First-principles data

compound; functional; share of atoms swapped into the seed layer [%]
Ag deposited on +2%-strained Ag(100) at 290 K and 0.5 ML/s; PBE hop and exchange barriers with kinetic Monte Carlo; 0.0
copper deposited on the (100) surface of rhodium at 330 K and 0.05 monolayers per second; PBE hop and exchange barriers with kinetic Monte Carlo; 0.0
Pd deposited on −2%-strained Pd(100) at 358 K and 0.001 ML/s; PBE hop and exchange barriers with kinetic Monte Carlo; 0.0
Rh epilayer grown at 0.05 monolayers/s on a (100)-oriented Rh substrate at 530 K; PBE hop and exchange barriers with kinetic Monte Carlo; 0.0